DFT results

PBEsol + non-self-consistent spin-orbit coupling on rescaled r2SCAN geometries gives a freestanding [0001]-oriented nanowire, 0.47 nm in diameter, of TaSi2 [P6222, no. 180] (8 atoms per unit cell, composition Ta3Si5, T = 300 K, transport along the wire axis) (remark: not checked against measurements; very sensitive to the Fermi level) a ballistic conductance (Fermi level shifted by -0.2 eV) of 2.74 G₀, a ballistic conductance (Fermi level shifted by -0.1 eV) of 2.94 G₀, a ballistic conductance (Fermi level shifted by +0.1 eV) of 1.04 G₀ and a ballistic conductance (Fermi level shifted by +0.2 eV) of 0.980 G₀.
DFT-r2SCAN predicts that In at the Σ13 (510)[001] symmetric tilt grain boundary in fcc Cu (substituting on the most compressed Cu site, one solute atom per 0.98 nm²) (remark: this method missed its lab check) has a segregation energy from a substitutional site in bulk Cu (negative if bound) of 0.50 eV.
HSE06 on r2SCAN geometries gives amorphous ZrO2 with one added Ir atom (defect charge +2, EF at mid-gap, mean over cells (lowest-energy site in each)) (remark: not checked against measurements; a learned potential made the glass) a solution energy (against a free Ir atom) of -4.38 eV.
r2SCAN on r2SCAN+rVV10 geometries predicts that intact adsorbed SiH(NMe2)3 on β-Si3N4(0001) surface with 6.0 NH2 and 6.0 NH groups per nm² (coverage = 0.67/nm2) has a shift of the vacuum level by the adsorbate (relative to the adsorbate-free surface) of -0.07 eV.
LAK on r2SCAN geometries gives an O atom (bonded to 4 In; to 3 In without the defect; 2.60 Å from the defect) at an O vacancy holding one H (charge -1; as H on metal; the missing O was bonded to 2 In and 1 Ga; nearest metals Ga at 1.6 Å, In at 1.9 Å, In at 2.4 Å, In at 3.1 Å and Ga at 3.1 Å) in non-crystalline In-Ga oxide of metal composition In:Ga = 2:1 (remark: such values missed their lab check; a learned potential made the glass; metals trap two of the electrons, and in HSE06 such forms are almost never as stable as charge +1) a quadrupole coupling C_Q of ¹⁷O of 4.72 MHz.
rev-vdW-DF2 gives 1,3-CHD(ads) on Rh(100) (chd: 1,3-cyclohexadiene) a shortest bond from adsorbate C to surface Rh of 2.13 Å, a shortest bond from adsorbate H to surface Rh of 1.89 Å, a longest C-C bond length within the adsorbate of 1.53 Å and a C-H bond length within the adsorbate of 1.15 Å.
RPBE on r2SCAN geometries predicts that dissolved Rh in NiSi [Pnma] (rich limits set by the pure elements or spontaneous vacancies, ignoring other compounds) (remark: the same calculation in r2SCAN missed its lab check; may not be converged with the cell's size; this route is in doubt) has an equilibrium activation energy of diffusion by Si vacancies, from its most stable site (Ni-rich) of 2.44 eV and an equilibrium activation energy of diffusion by Si vacancies, from its most stable site (Si-rich) of 5.22 eV.
harmonic transition-state theory on rev-vdW-DF2 predicts that the reaction Mo(Cp)* + H* → Mo* + CpH* on Si-terminated Mo5Si3(110) (remark: this method missed its lab check on barriers) has a log10 of the forward rate constant in s⁻¹ (200 °C, per site at unit coverages) of -26.8, a log10 of the forward rate constant in s⁻¹ (300 °C, per site at unit coverages) of -19.9, a log10 of the forward rate constant in s⁻¹ (400 °C, per site at unit coverages) of -15.0 and a log10 of the backward rate constant in s⁻¹ (300 °C, per site at unit coverages) of 1.5.
DFT-r2SCAN predicts that the C-F pair, with C interstitial and F substituting off-center for Mo, in Mo [Im-3m, no. 229] (108-site cell, pair separation 2.62 Å, no common host neighbours, C with 5 and F with 4 Mo neighbours) has a change in the relaxation volume on pairing of 0.4 Å³, a largest displacement of a host atom of 0.40 Å, a Bader charge of C of -1.33 e, a shortest C-Mo distance of 1.93 Å, a Bader charge of F of -0.78 e and a shortest F-Mo distance of 2.16 Å.
LAK with a full core hole on r2SCAN geometries gives an O atom (neighbours In at 2.08 Å (which has 5 O), In at 2.12 Å (5 O), In at 2.12 Å (6 O); 2.32 Å from the defect) at an O vacancy (charge +2; the missing O was bonded to 3 In and 1 Ga; nearest metals In at 2.4 Å, In at 2.5 Å, In at 2.5 Å, Ga at 2.5 Å and Ga at 3.2 Å) in amorphous indium gallium zinc oxide with an atomic ratio of In:Ga:Zn = 1:4:1 (broadening = 1 eV, energy calibrated to expt. ZnO peak) (remark: not checked against measurements; a learned potential made the glass; includes a lasting rearrangement of the glass) a peak cross-section of the O K-edge absorption (1st of 2 peaks) of 1.40 Mb and a peak cross-section of the O K-edge absorption (2nd of 2 peaks) of 0.68 Mb.
r2SCAN with HSE06 band edges gives an interstitial palladium atom (Pd_i) in ZrSiO4 [I41/amd, no. 141] (chemical potentials referenced to the elemental phases) (remark: a lower state may be missing; not checked against measurements) a formation energy with Fermi level in mid gap of 5.06 eV and a most stable charge with Fermi level in mid gap of 1 e.
harmonic transition-state theory on rev-vdW-DF2 predicts that the reaction TiCl4* → TiCl3* + Cl* on Al-terminated γ-TiAl(110) precovered with 6.6 C2H5 per nm² (surface cell area 1.37 nm²) (remark: this method missed its lab check on clean surfaces' barriers; the surface itself rearranges; the program warned about an electronic state; an adsorbed state may be short-lived; the saddle has no imaginary mode on a rigid slab; the layer rearranges into a higher form than its reference, and a lower one may exist; may include a further rebuilding of the surface; may be too fast, as any rise to the separated fragments isn't counted) has a log10 of the forward rate constant in s⁻¹ (200 °C) of -5.9, a log10 of the forward rate constant in s⁻¹ (300 °C) of -2.7 and a log10 of the forward rate constant in s⁻¹ (400 °C) of -0.4.